Calculated properties

Within PBE+D3(BJ), InGa3TeSe3 (P3m1) (+3% biaxial strain in the (0001) plane) is found to have an E_strain of 11.78 meV atom⁻¹ and an average in-plane stress (tensile positive) of 2.276 GPa.
SbNbBi2I2 (P-6m2) was studied in PW91, where its density of states N(E) averaged over approximately EF ± 0.2 eV equals 0.721 states/eV per atom.
Within PBEsol, ZrTiN2 (C2/m) (remark: doubtful: it includes the strain energy of another functional's geometry) is found to have an E_f of -1.90 eV/atom.
ZrHfO4 (P21) was studied in PW91, where its computed lowest direct band-gap energy E_dir equals 3.826 eV.
HfScAuGa (F-43m) (on the lattice of LuScAuGa) was studied in PBEsol, where its computed energy gap equals 0.00 eV.
Within GFN1-xTB (tight binding), SiGe5 (P21) is found to have a K0 of 59 GPa.
YBi2O4Cl (P4/mmm) was studied in LDA, where its computed lowest direct band-gap energy E_dir equals 1.532 eV.
Ba4MgCdSn2 (R-3m) was studied in SevenNet-0 (machine-learned potential), where its K0 equals 20 GPa.